Calculated properties

Mg5AgIn4 (P4/mmm, tetragonal), (110) slab, film thickness 4.6 Å; HSE06; density of states within about 0.2 eV of the Fermi energy 0.387 states/eV per atom